- CsLiPb<sub>2</sub>Cl<sub>6</sub> (space group P4/mmm): PBEsol electron effective mass 0.32 m₀